DFT results

1. N on C's site with added H near the interface of nitrided SiO2 on the polar faces of 4H-SiC, 3.8 Å into the 4H-SiC from interface 1, the Si face, (0001), of 4H-SiC against nitrided SiO2: HSE06 (remark: one site in one model; its depth differs with its charge; this method missed its lab check) Fermi contact coupling of 29Si at the atom carrying the most spin, charge state +1 -406.3 MHz
2. O vacancy near the interface of HfO2/SiO2 on Si(001) (model 2), 0.6 Å into a-SiO2 from interface 3, where SiO2 meets HfO2 (second interface), neighbours: 1 Hf, 1 Si: HSE06 (remark: one site in one model; this method missed its lab check) Fermi contact coupling of 29Si at the atom carrying the most spin, charge state +1 -705.4 MHz
3. Si vacancy near the pseudomorphic Si/Si0.75Ge0.25(001) interface, 2.1 Å from the interface 1 plane, in Si0.75Ge0.25, coordinated to 4 Si: HSE06 (remark: one site in one model; this method missed its lab check) Fermi contact coupling of 29Si at the atom carrying the most spin, charge state +1 -282.9 MHz
4. interstitial O near the SiO2/Si(110) interface, 1.7 Å from interface 1 into the Si, q = 0: bonded to 2 Si, q = -2: bonded to 2 Si: HSE06 (remark: one site in one model; its rebonding leaves an atom further out short of a bond; its depth differs with its charge; this method missed its lab check) Fermi contact coupling of 29Si at the atom carrying the most spin, charge state -1 -273.1 MHz
5. O vacancy with added H and F near the interface of monoclinic HfO2(001) on amorphous SiO2, d = 0.2 Å from interface 1 into m-HfO2: HSE06 (remark: one site in one model; this method missed its lab check) Fermi contact coupling of 29Si at the atom carrying the most spin, charge state -1 -930.3 MHz
6. interstitial H near the interface of pseudomorphic Ge on Si(001), 4.1 Å into the Si from interface 1, bonded to 2 Si at charge +1, bonded to 1 Si at charge -1: HSE06 (remark: one site in one model; this method missed its lab check) Fermi contact coupling of 29Si at the atom carrying the most spin, charge state 0 -113.7 MHz